Relaxed structures from a DFT study of Mg on Si's site at the Si core of the basal 30° Shockley partial in SiC (P63mc)

They can include metastable forms and reference structures, such as a clean host or a free molecule. Learned potentials proposed many of the starting structures, and made any amorphous part.

The defect in the perfect supercell (C448MgSi447, net moment 2 μB), relaxed in r2SCAN:
896
Lattice="18.6574 -20.1532 -1.5388 18.6574 20.1532 1.5388 0 0 12.3107" pbc="T T T"
Si 18.667 -20.129 -1.526
Si 17.771 -17.625 0
C 17.768 -15.73 0
Si 15.992 -15.112 0
Si 21.325 -15.11 0
C 15.991 -13.223 0
C 21.324 -13.221 0
Si 14.215 -12.595 0
Si 19.546 -12.592 0
Si 24.877 -12.593 0
C 14.215 -10.7 0
C 19.546 -10.698 0
C 24.876 -10.699 0
Si 10.662 -10.078 0
Si 15.992 -10.076 0
Si 21.323 -10.075 0
Si 26.653 -10.077 0
C 10.662 -8.189 0
C 15.992 -8.187 0
C 21.322 -8.187 0
C 26.653 -8.188 0
Si 7.11 -7.562 -0.001
Si 12.439 -7.558 0
Si 17.769 -7.557 0
Si 23.099 -7.557 0
Si 28.429 -7.558 0
C 7.113 -5.666 -0.001
C 12.439 -5.663 0
C 17.769 -5.662 0
C 23.099 -5.662 0
C 28.429 -5.664 0
Si 5.337 -5.044 -0.003
Si 10.663 -5.04 0
Si 15.993 -5.039 0
Si 21.322 -5.039 0
Si 26.652 -5.039 0
Si 31.982 -5.04 0
C 5.358 -3.154 -0.009
C 10.665 -3.151 0
C 15.993 -3.151 0
C 21.322 -3.15 0
C 26.651 -3.151 0
C 31.979 -3.151 0
Si 3.578 -2.506 -0.022
Si 8.889 -2.518 -0.001
Si 14.216 -2.52 0
Si 19.546 -2.52 0
Si 24.875 -2.52 0
Si 30.203 -2.519 0.001
C 3.558 -0.617 0.001
C 8.887 -0.624 0
C 14.216 -0.625 0
C 19.546 -0.626 0
C 24.876 -0.625 0
C 30.206 -0.625 0
C 35.541 -0.623 -0.001
Si 5.333 0.005 0
Si 10.663 -0.001 0
Si 15.993 -0.002 0
Si 21.323 -0.002 0
Si 26.653 -0.001 0
Si 31.984 0 0
C 18.556 16.913 1.365
Si 18.667 -20.129 1.526
Si 20.434 -17.624 1.537
C 15.104 -15.737 1.539
C 20.435 -15.729 1.54
Si 18.656 -15.11 1.54
C 13.326 -13.226 1.539
C 18.657 -13.221 1.539
C 23.989 -13.222 1.54
Si 16.88 -12.593 1.539
Si 22.212 -12.592 1.539
C 11.55 -10.701 1.539
C 16.88 -10.698 1.539
C 22.211 -10.698 1.539
Si 13.327 -10.077 1.539
Si 18.657 -10.075 1.539
Si 23.988 -10.076 1.539
C 7.997 -8.191 1.539
C 13.327 -8.188 1.539
C 18.657 -8.187 1.539
C 23.987 -8.187 1.539
C 29.317 -8.19 1.539
Si 9.774 -7.559 1.539
Si 15.104 -7.557 1.539
Si 20.434 -7.557 1.539
Si 25.764 -7.557 1.539
C 9.775 -5.664 1.539
C 15.104 -5.663 1.539
C 20.434 -5.662 1.539
C 25.764 -5.663 1.539
C 31.094 -5.665 1.539
Si 7.999 -5.04 1.539
Si 13.328 -5.039 1.539
Si 18.657 -5.039 1.539
Si 23.987 -5.039 1.539
Si 29.317 -5.04 1.539
C 8.003 -3.151 1.539
C 13.328 -3.151 1.539
C 18.657 -3.151 1.539
C 23.987 -3.15 1.539
C 29.315 -3.151 1.539
Si 6.229 -2.516 1.539
Si 11.552 -2.52 1.539
Si 16.881 -2.52 1.539
Si 22.211 -2.52 1.539
Si 27.54 -2.52 1.539
Si 32.868 -2.519 1.539
C 6.222 -0.622 1.539
C 11.551 -0.625 1.539
C 16.881 -0.626 1.539
C 22.211 -0.625 1.539
C 27.541 -0.625 1.539
C 32.872 -0.624 1.539
C 0.899 -0.45 1.539
Si 2.654 0.031 1.539
Si 7.998 0.001 1.539
Si 13.328 -0.002 1.539
Si 18.658 -0.002 1.539
Si 23.988 -0.002 1.539
Si 29.318 -0.001 1.539
Si 34.653 -0.001 1.539
C 2.688 1.922 1.539
C 7.998 1.89 1.539
C 13.327 1.887 1.539
C 18.658 1.886 1.539
C 23.988 1.887 1.539
C 29.319 1.888 1.539
C 34.651 1.89 1.539
Si 4.451 2.537 1.539
Si 9.774 2.519 1.539
Si 15.104 2.517 1.539
Si 20.434 2.517 1.539
Si 25.765 2.518 1.539
Si 31.096 2.519 1.539
C 4.45 4.428 1.539
C 9.774 4.414 1.539
C 15.104 4.411 1.539
C 20.434 4.411 1.539
C 25.765 4.412 1.539
C 31.096 4.414 1.539
Si 7.997 5.039 1.539
Si 13.326 5.035 1.539
Si 18.657 5.034 1.539
Si 23.988 5.035 1.539
Si 29.319 5.037 1.539
C 7.996 6.928 1.539
C 13.326 6.923 1.539
C 18.657 6.922 1.539
C 23.988 6.923 1.539
C 29.319 6.926 1.539
Si 11.549 7.556 1.539
Si 16.88 7.552 1.539
Si 22.211 7.552 1.539
Si 27.542 7.555 1.539
C 16.879 9.446 1.539
C 22.212 9.447 1.538
C 11.548 9.45 1.539
C 27.542 9.45 1.539
Si 13.325 10.072 1.539
Si 18.656 10.067 1.539
Si 23.989 10.069 1.537
C 13.325 11.961 1.539
C 18.655 11.955 1.537
C 23.991 11.957 1.536
Si 15.101 12.59 1.539
Si 20.433 12.584 1.536
C 15.101 14.486 1.538
C 20.433 14.479 1.536
Si 18.644 15.083 1.523
Si 16.863 17.634 1.528
C 18.65 -18.236 1.553
Si 17.766 -17.62 3.082
C 17.766 -15.727 3.083
Si 15.99 -15.111 3.079
Si 21.323 -15.111 3.078
C 15.99 -13.223 3.078
C 21.323 -13.222 3.078
Si 14.214 -12.594 3.078
Si 19.546 -12.592 3.078
Si 24.877 -12.593 3.078
C 14.214 -10.7 3.078
C 19.546 -10.698 3.078
C 24.876 -10.699 3.078
Si 10.662 -10.078 3.078
Si 15.992 -10.076 3.078
Si 21.323 -10.075 3.078
Si 26.653 -10.077 3.078
C 10.662 -8.189 3.078
C 15.992 -8.188 3.078
C 21.322 -8.187 3.078
C 26.653 -8.188 3.078
Si 7.11 -7.562 3.078
Si 12.439 -7.558 3.078
Si 17.769 -7.557 3.078
Si 23.099 -7.557 3.078
Si 28.429 -7.558 3.078
C 7.113 -5.666 3.079
C 12.439 -5.663 3.078
C 17.769 -5.662 3.078
C 23.099 -5.662 3.078
C 28.429 -5.664 3.078
Si 5.337 -5.044 3.08
Si 10.663 -5.04 3.078
Si 15.992 -5.039 3.078
Si 21.322 -5.039 3.078
Si 26.652 -5.039 3.078
Si 31.982 -5.04 3.078
C 5.358 -3.154 3.087
C 10.665 -3.151 3.078
C 15.993 -3.151 3.078
C 21.322 -3.15 3.078
C 26.651 -3.151 3.078
C 31.979 -3.151 3.078
Si 3.578 -2.506 3.099
Si 8.889 -2.518 3.079
Si 14.216 -2.52 3.078
Si 19.546 -2.52 3.078
Si 24.875 -2.52 3.078
Si 30.203 -2.519 3.077
C 3.558 -0.617 3.077
C 8.887 -0.624 3.078
C 14.216 -0.625 3.078
C 19.546 -0.626 3.078
C 24.876 -0.625 3.078
C 30.206 -0.625 3.078
C 35.541 -0.623 3.078
Si 5.333 0.005 3.077
Si 10.663 -0.001 3.078
Si 15.993 -0.002 3.078
Si 21.323 -0.002 3.078
Si 26.653 -0.001 3.078
Si 31.984 0 3.077
C 5.335 1.894 3.078
C 10.663 1.888 3.078
C 15.993 1.886 3.078
C 21.323 1.886 3.078
C 26.653 1.887 3.078
C 31.984 1.889 3.078
Si 7.11 2.522 3.079
Si 12.439 2.518 3.078
Si 17.769 2.516 3.078
Si 23.1 2.517 3.078
Si 28.43 2.518 3.078
Si 33.762 2.52 3.078
C 7.11 4.416 3.078
C 12.438 4.412 3.078
C 17.769 4.411 3.078
C 23.1 4.412 3.078
C 28.43 4.413 3.078
Si 5.334 5.044 3.078
Si 10.662 5.037 3.078
Si 15.992 5.034 3.078
Si 21.323 5.034 3.078
Si 26.654 5.036 3.078
Si 31.985 5.038 3.078
C 10.661 6.926 3.078
C 15.991 6.922 3.078
C 21.323 6.922 3.078
C 26.654 6.924 3.078
Si 8.884 7.558 3.078
Si 14.214 7.554 3.078
Si 19.546 7.551 3.078
Si 24.877 7.554 3.078
Si 30.207 7.557 3.078
C 14.213 9.448 3.078
C 19.546 9.445 3.078
C 24.877 9.448 3.078
C 8.884 9.452 3.078
Si 10.66 10.075 3.078
Si 15.99 10.069 3.078
Si 21.323 10.068 3.078
Si 26.654 10.073 3.078
C 15.989 11.957 3.078
C 21.324 11.957 3.078
Si 12.437 12.594 3.078
Si 17.765 12.584 3.078
Si 23.106 12.576 3.078
C 17.765 14.477 3.078
C 23.121 14.466 3.078
Si 15.991 15.111 3.078
Si 21.332 15.074 3.078
C 21.553 16.913 3.078
C 15.987 17 3.078
Mg 19.54 17.652 3.078
C 18.656 -18.261 4.617
Si 20.433 -17.631 4.616
C 15.102 -15.737 4.617
C 20.434 -15.735 4.616
Si 18.657 -15.11 4.618
C 13.326 -13.226 4.617
C 18.658 -13.221 4.618
C 23.989 -13.225 4.617
Si 16.88 -12.593 4.617
Si 22.211 -12.593 4.617
C 11.55 -10.701 4.617
C 16.88 -10.699 4.617
C 22.211 -10.698 4.617
Si 13.327 -10.077 4.617
Si 18.657 -10.075 4.617
Si 23.988 -10.076 4.617
C 7.997 -8.191 4.617
C 13.327 -8.188 4.617
C 18.657 -8.187 4.617
C 23.987 -8.187 4.617
C 29.317 -8.19 4.617
Si 9.774 -7.559 4.617
Si 15.104 -7.557 4.617
Si 20.434 -7.556 4.617
Si 25.764 -7.557 4.616
C 9.775 -5.664 4.617
C 15.104 -5.663 4.617
C 20.434 -5.662 4.617
C 25.764 -5.663 4.616
C 31.093 -5.665 4.616
Si 8 -5.04 4.618
Si 13.328 -5.039 4.617
Si 18.657 -5.039 4.617
Si 23.987 -5.039 4.616
Si 29.316 -5.04 4.616
C 8.005 -3.151 4.619
C 13.328 -3.151 4.617
C 18.658 -3.15 4.617
C 23.987 -3.15 4.616
C 29.315 -3.151 4.616
Si 6.232 -2.515 4.626
Si 11.553 -2.519 4.617
Si 16.881 -2.52 4.617
Si 22.21 -2.52 4.617
Si 27.539 -2.52 4.616
Si 32.857 -2.518 4.621
C 0.888 -0.621 4.616
C 6.223 -0.622 4.618
C 11.551 -0.625 4.617
C 16.881 -0.626 4.617
C 22.211 -0.625 4.617
C 27.541 -0.625 4.617
C 32.871 -0.624 4.617
Si 2.664 0.004 4.615
Si 7.999 0.001 4.617
Si 13.328 -0.002 4.617
Si 18.658 -0.002 4.617
Si 23.988 -0.002 4.616
Si 29.318 -0.001 4.617
Si 34.651 0.001 4.615
C 2.666 1.893 4.616
C 7.999 1.889 4.617
C 13.328 1.887 4.617
C 18.658 1.886 4.617
C 23.988 1.887 4.617
C 29.318 1.888 4.617
C 34.648 1.891 4.618
Si 4.443 2.523 4.616
Si 9.775 2.519 4.617
Si 15.104 2.517 4.617
Si 20.434 2.517 4.617
Si 25.765 2.518 4.617
Si 31.096 2.519 4.616
C 4.443 4.418 4.616
C 9.774 4.414 4.617
C 15.104 4.411 4.617
C 20.434 4.411 4.617
C 25.765 4.412 4.617
C 31.095 4.414 4.617
Si 7.997 5.039 4.617
Si 13.327 5.035 4.617
Si 18.657 5.034 4.617
Si 23.988 5.035 4.617
Si 29.319 5.037 4.617
C 7.996 6.927 4.617
C 13.326 6.923 4.617
C 18.657 6.922 4.617
C 23.988 6.923 4.617
C 29.319 6.926 4.617
Si 11.549 7.556 4.617
Si 16.88 7.552 4.617
Si 22.211 7.552 4.617
Si 27.542 7.555 4.617
C 16.879 9.446 4.617
C 22.212 9.447 4.617
C 11.548 9.45 4.617
C 27.542 9.451 4.617
Si 13.325 10.073 4.617
Si 18.656 10.067 4.617
Si 23.989 10.069 4.618
C 13.325 11.961 4.617
C 18.655 11.955 4.618
C 23.991 11.957 4.62
Si 15.101 12.59 4.617
Si 20.433 12.584 4.619
C 15.101 14.486 4.617
C 20.433 14.479 4.619
Si 18.644 15.083 4.632
Si 16.863 17.635 4.627
C 18.556 16.913 4.79
Si 17.769 -17.631 6.155
C 17.768 -15.736 6.155
Si 15.991 -15.114 6.155
Si 21.322 -15.113 6.155
C 15.992 -13.225 6.155
C 21.323 -13.224 6.155
Si 14.215 -12.595 6.155
Si 19.546 -12.591 6.155
Si 24.876 -12.594 6.155
C 14.215 -10.7 6.155
C 19.546 -10.697 6.155
C 24.876 -10.7 6.155
Si 10.662 -10.078 6.156
Si 15.992 -10.076 6.155
Si 21.323 -10.075 6.155
Si 26.653 -10.077 6.155
C 10.662 -8.189 6.156
C 15.992 -8.187 6.155
C 21.322 -8.187 6.155
C 26.652 -8.188 6.155
Si 7.108 -7.559 6.156
Si 12.439 -7.558 6.156
Si 17.769 -7.557 6.155
Si 23.099 -7.556 6.155
Si 28.428 -7.558 6.155
C 7.109 -5.664 6.156
C 12.44 -5.663 6.156
C 17.769 -5.662 6.155
C 23.099 -5.662 6.155
C 28.428 -5.664 6.155
Si 5.332 -5.039 6.156
Si 10.664 -5.04 6.156
Si 15.993 -5.039 6.155
Si 21.322 -5.039 6.155
Si 26.651 -5.039 6.155
Si 31.978 -5.041 6.156
C 10.665 -3.151 6.156
C 15.993 -3.151 6.155
C 21.322 -3.15 6.155
C 26.651 -3.151 6.155
C 31.974 -3.152 6.159
C 5.334 -3.15 6.157
Si 3.558 -2.516 6.158
Si 8.89 -2.518 6.158
Si 14.217 -2.52 6.155
Si 19.546 -2.52 6.155
Si 24.875 -2.52 6.155
Si 30.2 -2.519 6.157
C 3.556 -0.622 6.156
C 8.887 -0.624 6.156
C 14.216 -0.625 6.155
C 19.546 -0.626 6.155
C 24.876 -0.625 6.155
C 30.205 -0.625 6.156
C 35.537 -0.625 6.156
Si -0.001 0.003 6.153
Si 5.332 0.003 6.156
Si 10.664 -0.001 6.156
Si 15.993 -0.002 6.155
Si 21.323 -0.002 6.155
Si 26.652 -0.001 6.155
Si 31.983 0 6.155
C 5.332 1.891 6.155
C 10.663 1.888 6.156
C 15.993 1.886 6.155
C 21.323 1.886 6.155
C 26.653 1.887 6.155
C 31.982 1.888 6.156
Si 7.108 2.521 6.155
Si 12.439 2.518 6.156
Si 17.769 2.516 6.155
Si 23.1 2.517 6.155
Si 28.43 2.518 6.155
Si 33.76 2.52 6.155
C 7.108 4.415 6.155
C 12.439 4.412 6.156
C 17.769 4.411 6.155
C 23.1 4.411 6.155
C 28.43 4.413 6.155
Si 5.331 5.04 6.155
Si 10.662 5.037 6.156
Si 15.992 5.034 6.155
Si 21.323 5.034 6.155
Si 26.654 5.036 6.155
Si 31.983 5.038 6.156
C 10.661 6.925 6.156
C 15.991 6.922 6.155
C 21.323 6.922 6.156
C 26.654 6.925 6.155
Si 8.884 7.558 6.156
Si 14.214 7.553 6.155
Si 19.546 7.551 6.155
Si 24.877 7.554 6.156
Si 30.207 7.557 6.156
C 14.212 9.447 6.156
C 19.546 9.446 6.155
C 24.878 9.448 6.157
C 8.884 9.452 6.156
Si 10.66 10.075 6.155
Si 15.989 10.067 6.156
Si 21.323 10.069 6.156
Si 26.654 10.073 6.156
C 15.986 11.953 6.156
C 21.323 11.958 6.157
Si 12.436 12.593 6.155
Si 17.762 12.574 6.163
Si 23.1 12.591 6.156
C 17.755 14.457 6.174
C 23.1 14.488 6.155
Si 15.986 15.107 6.159
Si 21.322 15.112 6.155
C 15.968 16.997 6.171
C 21.326 17.003 6.158
Si 19.546 17.639 6.169
C 18.656 -18.261 7.693
Si 20.433 -17.631 7.695
C 15.102 -15.738 7.694
C 20.434 -15.735 7.694
Si 18.657 -15.11 7.693
C 13.326 -13.226 7.694
C 18.658 -13.221 7.693
C 23.989 -13.225 7.694
Si 16.88 -12.593 7.694
Si 22.211 -12.593 7.694
C 11.55 -10.701 7.694
C 16.88 -10.699 7.694
C 22.211 -10.698 7.694
Si 13.327 -10.077 7.694
Si 18.657 -10.075 7.694
Si 23.988 -10.076 7.694
C 7.997 -8.19 7.694
C 13.327 -8.188 7.694
C 18.657 -8.187 7.694
C 23.987 -8.187 7.694
C 29.316 -8.19 7.694
Si 9.774 -7.558 7.694
Si 15.104 -7.557 7.694
Si 20.434 -7.556 7.694
Si 25.764 -7.557 7.694
C 9.774 -5.663 7.694
C 15.104 -5.663 7.694
C 20.434 -5.662 7.694
C 25.764 -5.663 7.694
C 31.09 -5.666 7.694
Si 7.998 -5.039 7.694
Si 13.328 -5.039 7.694
Si 18.657 -5.039 7.694
Si 23.987 -5.039 7.694
Si 29.314 -5.04 7.694
C 7.999 -3.15 7.694
C 13.329 -3.151 7.694
C 18.658 -3.15 7.694
C 23.987 -3.15 7.694
C 29.312 -3.151 7.694
Si 6.223 -2.517 7.694
Si 11.554 -2.519 7.694
Si 16.881 -2.52 7.694
Si 22.21 -2.52 7.694
Si 27.537 -2.519 7.694
Si 32.866 -2.52 7.694
C 0.889 -0.622 7.694
C 6.221 -0.623 7.694
C 11.552 -0.625 7.694
C 16.881 -0.626 7.694
C 22.211 -0.625 7.694
C 27.54 -0.625 7.694
C 32.871 -0.625 7.694
Si 2.666 0.003 7.694
Si 7.998 0.001 7.694
Si 13.328 -0.002 7.694
Si 18.658 -0.002 7.694
Si 23.988 -0.002 7.694
Si 29.317 -0.001 7.694
Si 34.649 0 7.694
C 2.666 1.891 7.694
C 7.997 1.889 7.694
C 13.328 1.887 7.694
C 18.658 1.886 7.694
C 23.988 1.887 7.694
C 29.317 1.888 7.694
C 34.648 1.889 7.694
Si 4.442 2.522 7.694
Si 9.774 2.519 7.694
Si 15.104 2.517 7.694
Si 20.435 2.516 7.694
Si 25.765 2.518 7.694
Si 31.095 2.519 7.694
C 4.442 4.416 7.694
C 9.773 4.414 7.694
C 15.104 4.411 7.694
C 20.434 4.411 7.694
C 25.765 4.412 7.694
C 31.095 4.414 7.694
Si 7.996 5.038 7.694
Si 13.327 5.035 7.694
Si 18.657 5.033 7.694
Si 23.988 5.035 7.694
Si 29.319 5.037 7.694
C 7.996 6.927 7.694
C 13.326 6.923 7.694
C 18.657 6.921 7.694
C 23.988 6.923 7.694
C 29.319 6.926 7.694
Si 11.549 7.556 7.694
Si 16.88 7.552 7.695
Si 22.212 7.553 7.694
Si 27.542 7.556 7.694
C 16.88 9.446 7.694
C 22.212 9.448 7.694
C 11.548 9.45 7.694
C 27.542 9.451 7.694
Si 13.325 10.072 7.694
Si 18.658 10.066 7.696
Si 23.989 10.073 7.694
C 13.323 11.961 7.695
C 18.658 11.952 7.697
C 23.988 11.962 7.694
Si 15.1 12.589 7.695
Si 20.433 12.59 7.695
C 15.097 14.484 7.697
C 20.433 14.487 7.694
Si 18.654 15.106 7.696
C 18.651 16.997 7.713
Si 16.875 17.634 7.696
Si 17.766 -17.62 9.229
C 17.766 -15.727 9.228
Si 15.991 -15.111 9.232
Si 21.323 -15.111 9.233
C 15.991 -13.223 9.233
C 21.323 -13.222 9.232
Si 14.215 -12.594 9.233
Si 19.546 -12.592 9.233
Si 24.877 -12.593 9.232
C 14.215 -10.7 9.233
C 19.546 -10.698 9.233
C 24.876 -10.699 9.233
Si 10.662 -10.078 9.233
Si 15.992 -10.076 9.233
Si 21.323 -10.075 9.233
Si 26.653 -10.077 9.233
C 10.662 -8.189 9.233
C 15.992 -8.187 9.233
C 21.322 -8.187 9.233
C 26.652 -8.188 9.233
Si 7.108 -7.559 9.233
Si 12.439 -7.558 9.233
Si 17.769 -7.557 9.233
Si 23.099 -7.557 9.233
Si 28.429 -7.558 9.233
C 7.109 -5.664 9.233
C 12.44 -5.663 9.233
C 17.769 -5.662 9.233
C 23.099 -5.662 9.233
C 28.428 -5.664 9.234
Si 5.332 -5.039 9.232
Si 10.664 -5.04 9.232
Si 15.993 -5.039 9.233
Si 21.322 -5.039 9.233
Si 26.651 -5.039 9.233
Si 31.978 -5.041 9.232
C 10.665 -3.151 9.232
C 15.993 -3.151 9.233
C 21.322 -3.15 9.233
C 26.651 -3.151 9.233
C 31.974 -3.152 9.23
C 5.334 -3.15 9.231
Si 3.558 -2.516 9.23
Si 8.89 -2.518 9.231
Si 14.217 -2.52 9.233
Si 19.546 -2.52 9.233
Si 24.875 -2.52 9.233
Si 30.2 -2.519 9.232
C 3.556 -0.622 9.233
C 8.887 -0.624 9.232
C 14.216 -0.625 9.233
C 19.546 -0.626 9.233
C 24.876 -0.625 9.233
C 30.205 -0.625 9.233
C 35.537 -0.625 9.233
Si -0.001 0.003 9.236
Si 5.332 0.003 9.233
Si 10.664 -0.001 9.233
Si 15.993 -0.002 9.233
Si 21.323 -0.002 9.233
Si 26.652 -0.001 9.233
Si 31.983 0 9.233
C 5.332 1.891 9.233
C 10.663 1.888 9.233
C 15.993 1.886 9.233
C 21.323 1.886 9.233
C 26.653 1.887 9.233
C 31.982 1.888 9.233
Si 7.108 2.521 9.233
Si 12.439 2.518 9.233
Si 17.769 2.516 9.233
Si 23.1 2.517 9.233
Si 28.43 2.519 9.233
Si 33.76 2.52 9.233
C 7.108 4.415 9.233
C 12.438 4.412 9.233
C 17.769 4.411 9.233
C 23.1 4.411 9.233
C 28.43 4.413 9.233
Si 5.331 5.04 9.233
Si 10.662 5.037 9.233
Si 15.992 5.034 9.233
Si 21.323 5.034 9.233
Si 26.654 5.036 9.233
Si 31.983 5.038 9.233
C 10.661 6.925 9.233
C 15.991 6.922 9.233
C 21.323 6.922 9.233
C 26.654 6.925 9.233
Si 8.884 7.557 9.233
Si 14.214 7.554 9.233
Si 19.547 7.55 9.233
Si 24.877 7.555 9.233
Si 30.207 7.557 9.233
C 14.214 9.448 9.233
C 19.548 9.443 9.233
C 24.877 9.45 9.233
C 8.884 9.452 9.233
Si 10.66 10.075 9.233
Si 15.991 10.07 9.233
Si 21.323 10.071 9.233
Si 26.654 10.074 9.233
C 15.99 11.958 9.233
C 21.323 11.961 9.233
Si 12.435 12.593 9.233
Si 17.767 12.586 9.233
Si 23.1 12.594 9.233
C 17.765 14.482 9.233
C 23.099 14.489 9.233
Si 15.988 15.11 9.233
Si 21.322 15.113 9.233
C 15.985 16.999 9.233
C 21.325 17.003 9.233
Si 19.551 17.64 9.233
C 18.65 -18.236 10.757
Si 20.434 -17.624 10.774
C 15.104 -15.737 10.772
C 20.435 -15.729 10.771
Si 18.656 -15.11 10.771
C 13.326 -13.226 10.772
C 18.657 -13.221 10.771
C 23.989 -13.222 10.771
Si 16.88 -12.593 10.772
Si 22.212 -12.592 10.771
C 11.55 -10.701 10.772
C 16.88 -10.698 10.772
C 22.211 -10.698 10.772
Si 13.327 -10.077 10.772
Si 18.657 -10.075 10.772
Si 23.988 -10.076 10.772
C 7.997 -8.191 10.771
C 13.327 -8.188 10.772
C 18.657 -8.187 10.772
C 23.987 -8.187 10.772
C 29.317 -8.19 10.772
Si 9.774 -7.559 10.772
Si 15.104 -7.557 10.772
Si 20.434 -7.557 10.772
Si 25.764 -7.557 10.772
C 9.775 -5.664 10.771
C 15.104 -5.663 10.772
C 20.434 -5.662 10.772
C 25.764 -5.663 10.772
C 31.093 -5.665 10.772
Si 8 -5.04 10.77
Si 13.328 -5.039 10.772
Si 18.657 -5.039 10.772
Si 23.987 -5.039 10.772
Si 29.316 -5.04 10.772
C 8.005 -3.151 10.769
C 13.328 -3.151 10.772
C 18.658 -3.151 10.772
C 23.987 -3.15 10.772
C 29.315 -3.151 10.772
Si 6.232 -2.515 10.762
Si 11.553 -2.519 10.772
Si 16.881 -2.52 10.772
Si 22.21 -2.52 10.772
Si 27.539 -2.52 10.772
Si 32.858 -2.518 10.768
C 0.888 -0.621 10.773
C 6.223 -0.622 10.771
C 11.551 -0.625 10.772
C 16.881 -0.626 10.772
C 22.211 -0.625 10.772
C 27.541 -0.625 10.772
C 32.871 -0.624 10.771
Si 2.664 0.004 10.773
Si 7.999 0.002 10.771
Si 13.328 -0.002 10.772
Si 18.658 -0.002 10.772
Si 23.988 -0.002 10.772
Si 29.318 -0.001 10.772
Si 34.651 0.001 10.774
C 2.666 1.893 10.773
C 7.999 1.889 10.771
C 13.328 1.887 10.772
C 18.658 1.886 10.772
C 23.988 1.887 10.772
C 29.318 1.888 10.772
C 34.648 1.891 10.77
Si 4.443 2.523 10.773
Si 9.775 2.519 10.771
Si 15.104 2.517 10.772
Si 20.434 2.516 10.772
Si 25.765 2.518 10.772
Si 31.096 2.519 10.772
C 4.443 4.418 10.772
C 9.774 4.414 10.772
C 15.104 4.411 10.772
C 20.434 4.411 10.772
C 25.765 4.412 10.772
C 31.095 4.414 10.772
Si 7.997 5.039 10.771
Si 13.327 5.035 10.772
Si 18.657 5.033 10.772
Si 23.988 5.035 10.772
Si 29.319 5.037 10.772
C 7.996 6.927 10.772
C 13.326 6.923 10.772
C 18.657 6.921 10.772
C 23.988 6.923 10.772
C 29.319 6.926 10.772
Si 11.549 7.556 10.772
Si 16.88 7.552 10.772
Si 22.212 7.553 10.772
Si 27.542 7.556 10.772
C 16.88 9.446 10.772
C 22.212 9.448 10.771
C 11.548 9.45 10.772
C 27.542 9.451 10.772
Si 13.325 10.072 10.772
Si 18.658 10.066 10.77
Si 23.989 10.073 10.771
C 13.323 11.961 10.772
C 18.658 11.952 10.768
C 23.988 11.962 10.771
Si 15.1 12.589 10.771
Si 20.433 12.59 10.771
C 15.097 14.484 10.769
C 20.433 14.487 10.772
Si 18.654 15.106 10.77
C 18.651 16.997 10.753
Si 16.875 17.634 10.77
C 5.335 1.894 12.31
C 10.663 1.888 12.311
C 15.992 1.886 12.311
C 21.323 1.886 12.311
C 26.653 1.887 12.311
C 31.984 1.889 12.311
Si 7.11 2.522 12.31
Si 12.439 2.518 12.311
Si 17.769 2.516 12.311
Si 23.1 2.517 12.311
Si 28.43 2.518 12.311
Si 33.762 2.52 12.311
C 7.11 4.416 12.31
C 12.438 4.412 12.311
C 17.769 4.411 12.311
C 23.1 4.411 12.311
C 28.43 4.413 12.311
Si 5.334 5.044 12.31
Si 10.662 5.037 12.311
Si 15.992 5.034 12.311
Si 21.323 5.034 12.311
Si 26.654 5.036 12.311
Si 31.985 5.038 12.311
C 10.661 6.925 12.311
C 15.991 6.922 12.311
C 21.323 6.922 12.31
C 26.654 6.924 12.311
Si 8.884 7.558 12.311
Si 14.214 7.553 12.311
Si 19.546 7.551 12.311
Si 24.877 7.554 12.31
Si 30.207 7.557 12.311
C 14.212 9.447 12.311
C 19.546 9.446 12.31
C 24.878 9.448 12.309
C 8.884 9.452 12.311
Si 10.66 10.075 12.311
Si 15.989 10.067 12.311
Si 21.323 10.069 12.31
Si 26.654 10.073 12.31
C 15.985 11.953 12.31
C 21.323 11.958 12.309
Si 12.436 12.593 12.311
Si 17.762 12.574 12.303
Si 23.1 12.591 12.31
C 17.755 14.457 12.292
C 23.1 14.488 12.311
Si 15.986 15.107 12.307
Si 21.322 15.112 12.311
C 15.968 16.997 12.295
C 21.326 17.003 12.307
Si 19.546 17.639 12.297
